Simulation summary

AsSeTe in C2/m, (20-1) surface plane, outermost layer Se, subsurface Te, from the bulk band edges
functional: hybrid DFT (HSE06)
ionization potential: 4.8 eV

IrNi₈ in I4/mmm, (100) surface plane, outermost layer 3 Ni, subsurface Ni₂Ir
functional: DFT (r2SCAN)
outer atoms move out from slab middle (Ni): -0.10 Å

Li2Pt(IO3)6 in P3, Mg on Li's site, site 1a at 0 0 0
functional: r2SCAN with HSE06 band edges
emission width at 300 K (hole capture at charge 0): 0.64 eV

Cd2SeS in P-4m2, Se on Cd's site
functional: hybrid DFT (HSE06)
remark: further charges may be stable
transition level above valence band (+2/+1): 0.21 eV
transition level below conduction band (+2/+1): 1.55 eV
transition level above valence band (+1/0): 0.48 eV
transition level below conduction band (+1/0): 1.27 eV

GaInO₃ in R-3, (10-11) surface plane, outermost layer O, subsurface Ga
functional: DFT (r2SCAN)
surface energy: 1.4 J/m²

NiAs-type BaO, O self-interstitial (Oᵢ)
functional: hybrid DFT (HSE06)
remark: further charges may be stable
transition level above valence band (0/-2): 2.11 eV
transition level below conduction band (0/-2): 1.70 eV

ordered Sb₂Se₀.₇₅S₂.₂₅ in P-1, (01-1) surface plane, outermost layer 2 S, subsurface Se
functional: r2SCAN+rVV10
surface energy: 0.3 J/m²

Ag₂CdGa₂S₈Zn₃ in P1, (011) surface plane, outermost layer Ag, subsurface S and, on the other side, outermost layer AgS, subsurface CdS
functional: DFT (r2SCAN)
mean surface energy: 0.36 J/m²
mean tensile surface stress averaged over directions: -0.2 N/m